First-principles data

Compound, Space group, System, Theory, Remark, Result
cubic AlCoCuTi, "F-43m, #216", -, PET-OMat-S (machine-learned potential), without LO-TO splitting, highest zone-center phonon 309 cm⁻¹
orthorhombic Ag₂AlGaMg₁₂, "Cmmm, #65", "(001) biaxial strain, ε = -0.5%", PBEsol, -, volume 20.4 Å³ per atom
tetragonal NSc, "P4₂/mnm, #136", -, PBEsol, doubtful: the cell is unstable against strain in DFT, elastic constant C11 96.89 GPa; elastic constant C12 128.2 GPa; elastic constant C13 148.6 GPa; elastic constant C33 246.5 GPa; elastic constant C44 64.23 GPa
monoclinic Cl₉Cs₄I₃Pb₄, "Pm, #6", "(100) biaxial strain, ε = +2%", mBEEF, -, computed smallest direct gap 3.143 eV
rhombohedral NiTe₂, "R-3m, #166", -, LDA, -, density of states within about 0.2 eV of the Fermi level 0.636 states/eV per atom; mean Fermi velocity 4.698 10⁵ m/s
V2Al, I4/mmm, -, SOGGA, -, density of states within about 0.2 eV of the Fermi level 0.901 states/eV per atom; mean Fermi velocity 2.858 10⁵ m/s; shear modulus (Hill average) 100.3 GPa; Young's modulus (Hill average) 249.7 GPa; elastic constant C11 257.6 GPa; elastic constant C12 142.7 GPa
InB3N2As2, P-6m2, -, vdW-DF3-opt1, -, density of states within about 0.2 eV of the Fermi level 0.394 states/eV per atom
tetragonal AlHf₂NbO₈, "I-4m2, #119", "-2.4% biaxial strain parallel to (001), zero out-of-plane strain", HSE06, -, onset of strong absorption (10 per μm) 5.696 eV; reflectance at 589 nm 11.07 %; refractive index at 589 nm 1.997; extinction coefficient at 589 nm 0.000; refractive index at 193 nm 2.487; extinction coefficient at 193 nm 0.381